Simulation summary

We ran r2SCAN meta-GGA on sodium yttrium orthosilicate in Pnma and found that its gap slope with pressure is 44.8 meV/GPa, its theoretical gap slope with log volume is -4.67 eV, its theoretical least direct gap slope with log volume is -5.20 eV and its hydrostatic bulk modulus is 104 GPa.